According to r2SCAN+rVV10, the reaction NH3(g) → NH2* + H* (dissociative adsorption) at the two atoms of one dimer (bare Ge and bare Ge) on otherwise H-covered Si(001)-2×1 (2.36 nm² cell) has a zero-point vibrational energy (ZPVE) correction to the barrier height, measured from the adsorbed state of -0.20 eV, a zero-point energy correction to the transition-state energy relative to the separated reactants of -0.08 eV, a ZPE contribution to the adsorption energy of the precursor state before reaction of 0.12 eV and a zero-point vibrational energy (ZPVE) correction to the reaction energy of the product relative to the separated reactants of -0.04 eV.